Computed values

Calculations on Ac2S3 in Pnma with HSE yield a calculated bandgap energy of 2.11 eV. Calculations on Na2PdP2 in P21/c (start: r²SCAN) with GW (G0W0@r2SCAN) yield a calculated bandgap energy of 0.58 eV.